DFT results

## C₆H₁₂CaO₁₄P₂ in P1̄, No. 2
r²SCAN+rVV10 results
electrons per atom (filled shells, H 1s): 0.5
band centre from the valence band top (filled shells, H 1s): -6.63 eV
electrons per atom (filled shells, C 2p): 2.5
band centre from the valence band top (filled shells, C 2p): -4.74 eV
electrons per atom (filled shells, P 3p): 1.1
band centre from the valence band top (filled shells, P 3p): -5.45 eV

## AcPaMo₂O₈ in I4̄, No. 82
r²SCAN+U results
electrons per atom (filled shells, Ac 6d): 1.1
band centre from the valence band top (filled shells, Ac 6d): -4.57 eV
electrons per atom (filled shells, Ac 5f): 0.5
band centre from the valence band top (filled shells, Ac 5f): -3.83 eV
electrons per atom (filled shells, Pa 6d): 1.5
band centre from the valence band top (filled shells, Pa 6d): -5.13 eV

## BaMg₂InSn in P4/nmm, No. 129
r2SCAN results
electrons per atom (filled shells, Ba 5p): 6.0
band centre from the Fermi level (filled shells, Ba 5p): -13.82 eV
electrons per atom (filled shells, In 5s): 1.5
band centre from the Fermi level (filled shells, In 5s): -5.16 eV
electrons per atom (filled shells, In 5p): 2.8
band centre from the Fermi level (filled shells, In 5p): -1.83 eV

## ZnScAlS₄ in Imma, No. 74
r2SCAN results
electrons per atom (filled shells, Zn 3d): 10
band centre from the valence band top (filled shells, Zn 3d): -6.42 eV
electrons per atom (filled shells, Sc 3d): 1.6
electrons per atom (filled shells, Al 3p): 1.7
electrons per atom (filled shells, S 3p): 4.9
band centre from the valence band top (filled shells, S 3p): -2.46 eV

## Ag13Au2 in P-1
r2SCAN results
electrons per atom (filled shells, Ag 4d): 9.9
band centre from the Fermi level (filled shells, Ag 4d): -4.74 eV
electrons per atom (filled shells, Au 5d): 9.8
band centre from the Fermi level (filled shells, Au 5d): -4.33 eV

## ordered Cs₀.₅K₀.₅CdCl₃ in Cmcm, No. 63
r²SCAN+rVV10 results
electrons per atom (filled shells, Cl 3p): 5.7
band centre from the valence band top (filled shells, Cl 3p): -1.23 eV

## La₂Ni₄PdSb₃ in P4̄m2, No. 115
r2SCAN results
electrons per atom (filled shells, Pd 4d): 9.4
band centre from the Fermi level (filled shells, Pd 4d): -2.78 eV
electrons per atom (filled shells, Sb 5s): 1.5
band centre from the Fermi level (filled shells, Sb 5s): -10.11 eV
electrons per atom (filled shells, Sb 5p): 3.6
band centre from the Fermi level (filled shells, Sb 5p): -3.62 eV

## K₂ReBr₄F₂ in C2/m, No. 12
r²SCAN+rVV10 results
electrons per atom (filled shells, F 2p): 5.6
band centre from the valence band top (filled shells, F 2p): -4.67 eV

## Gd₂Mo₃O₁₂ (gadolinium molybdate) in Pba2, No. 32
r2SCAN results
electrons per atom (filled shells, Gd 5d): 1.1
band centre from the valence band top (filled shells, Gd 5d): -2.70 eV
electrons per atom (filled shells, Gd 4f): 7.0
band centre from the valence band top (filled shells, Gd 4f): -2.02 eV
electrons per atom (filled shells, Mo 4d): 3.4
band centre from the valence band top (filled shells, Mo 4d): -3.55 eV

## CsIn₄Cl₅ in C2/m, No. 12
r²SCAN+rVV10 results
electrons per atom (filled shells, Cs 5p): 6.0
band centre from the valence band top (filled shells, Cs 5p): -8.25 eV
electrons per atom (filled shells, In 5s): 1.9
band centre from the valence band top (filled shells, In 5s): -2.62 eV
electrons per atom (filled shells, In 5p): 0.8
electrons per atom (filled shells, Cl 3p): 5.5

## Cr₂TiSe₆ in C2/m, No. 12
r²SCAN+rVV10 results
electrons per atom (filled shells, Cr 3d): 4.8
band centre from the Fermi level (filled shells, Cr 3d): -1.95 eV
electrons per atom (filled shells, Ti 3d): 2.7
band centre from the Fermi level (filled shells, Ti 3d): -2.56 eV
electrons per atom (filled shells, Se 4p): 4.4
band centre from the Fermi level (filled shells, Se 4p): -2.57 eV

## VNi₁₄Zn in P4/mmm, No. 123
r2SCAN results
electrons per atom (filled shells, V 3d): 3.9
band centre from the Fermi level (filled shells, V 3d): -2.67 eV
electrons per atom (filled shells, Ni 3d): 8.8
band centre from the Fermi level (filled shells, Ni 3d): -2.26 eV
electrons per atom (filled shells, Zn 3d): 10
band centre from the Fermi level (filled shells, Zn 3d): -7.37 eV

## Ti₄Mo₂C₃Sb₃ in C2/c, No. 15
r2SCAN results
electrons per atom (filled shells, Sb 5s): 1.6
band centre from the Fermi level (filled shells, Sb 5s): -10.14 eV
electrons per atom (filled shells, Sb 5p): 3.5
band centre from the Fermi level (filled shells, Sb 5p): -3.88 eV

## BiHgN in P1̄, No. 2
r²SCAN+rVV10 results
electrons per atom (filled shells, N 2p): 3.0
band centre from the Fermi level (filled shells, N 2p): -8.32 eV

## BaAl₂As₂ in P2₁/c, No. 14
r²SCAN+rVV10 results
electrons per atom (filled shells, Ba 5p): 6.0
band centre from the valence band top (filled shells, Ba 5p): -13.61 eV
electrons per atom (filled shells, Al 3p): 1.9
electrons per atom (filled shells, As 4s): 1.6
band centre from the valence band top (filled shells, As 4s): -10.43 eV
electrons per atom (filled shells, As 4p): 4.2

## KY₂OsO₆ in P2₁/c, No. 14
r2SCAN results
electrons per atom (filled shells, K 3p): 5.9
band centre from the valence band top (filled shells, K 3p): -12.77 eV
electrons per atom (filled shells, Y 4d): 1.1
band centre from the valence band top (filled shells, Y 4d): -3.82 eV
electrons per atom (filled shells, Os 5d): 5.2
band centre from the valence band top (filled shells, Os 5d): -4.29 eV

## Cs₂Pu₂O₇ in C2/m, No. 12
r²SCAN+U results
electrons per atom (filled shells, Cs 5p): 5.9
band centre from the valence band top (filled shells, Cs 5p): -7.29 eV
electrons per atom (filled shells, Pu 6d): 1.6
band centre from the valence band top (filled shells, Pu 6d): -3.61 eV
electrons per atom (filled shells, Pu 5f): 4.7
band centre from the valence band top (filled shells, Pu 5f): -2.16 eV

## MnInWO₆ in P4₂nm, No. 102
r²SCAN+U results
electrons per atom (filled shells, Mn 3d): 4.9
band centre from the valence band top (filled shells, Mn 3d): -3.97 eV
electrons per atom (filled shells, In 5s): 0.5
band centre from the valence band top (filled shells, In 5s): -6.47 eV
electrons per atom (filled shells, In 5p): 0.6
band centre from the valence band top (filled shells, In 5p): -4.93 eV

## La6Sb3Se2S in C2/m
r²SCAN+rVV10 results
electrons per atom (filled shells, La 5d): 2.0
electrons per atom (filled shells, La 4f): 0.2
band centre from the Fermi level (filled shells, La 4f): -2.08 eV
electrons per atom (filled shells, Sb 5s): 1.5
band centre from the Fermi level (filled shells, Sb 5s): -9.16 eV
electrons per atom (filled shells, Sb 5p): 3.7

## Bi₆TeO₁₂ in R3̄, No. 148
r2SCAN results
electrons per atom (filled shells, Bi 6s): 1.7
band centre from the valence band top (filled shells, Bi 6s): -7.94 eV
electrons per atom (filled shells, Bi 6p): 1.3
band centre from the valence band top (filled shells, Bi 6p): -3.46 eV
electrons per atom (filled shells, Te 5s): 0.7
band centre from the valence band top (filled shells, Te 5s): -9.60 eV

## Hf₃Al₃C in Fd3̄m, No. 227
r2SCAN results
electrons per atom (filled shells, Hf 5d): 3.1
band centre from the Fermi level (filled shells, Hf 5d): -2.29 eV
electrons per atom (filled shells, Al 3p): 2.3
band centre from the Fermi level (filled shells, Al 3p): -3.60 eV
electrons per atom (filled shells, C 2p): 3.3
band centre from the Fermi level (filled shells, C 2p): -3.26 eV

## Ni₅Pt₆Zn in Cmmm, No. 65
r2SCAN results
electrons per atom (filled shells, Ni 3d): 8.7
band centre from the Fermi level (filled shells, Ni 3d): -2.06 eV
electrons per atom (filled shells, Pt 5d): 9.1
band centre from the Fermi level (filled shells, Pt 5d): -3.63 eV
electrons per atom (filled shells, Zn 3d): 10
band centre from the Fermi level (filled shells, Zn 3d): -7.28 eV

## CrNi2Ir in Pmm2
r2SCAN results
electrons per atom (filled shells, Cr 3d): 5.0
band centre from the Fermi level (filled shells, Cr 3d): -2.33 eV
electrons per atom (filled shells, Ni 3d): 8.8
band centre from the Fermi level (filled shells, Ni 3d): -1.93 eV
electrons per atom (filled shells, Ir 5d): 8.0
band centre from the Fermi level (filled shells, Ir 5d): -3.55 eV

## BaAu₂Ge₂ in P4/nmm, No. 129
r2SCAN results
electrons per atom (filled shells, Ge 4p): 3.2
band centre from the Fermi level (filled shells, Ge 4p): -2.98 eV